Calculated properties

In the lab, CsI (CsCl type, Pm-3m) shows a band gap of 6.1 eV (mostly low-temperature values). Within hybrid DFT (HSE06), rock-salt cesium iodide is found to have a theoretical bandgap energy of 5.10 eV.
Hg₂SSe (space group P3m1) (keeping the Cd₂SSe lattice) was studied in HSE03, where its theoretical bandgap energy equals 0.00 eV.